Calculated properties

As4Te3 (R-3m) | r2SCAN+rVV10 | mean net atomic charge of As from Bader analysis 0.07 e | mean net atomic charge of Te from Bader analysis -0.09 e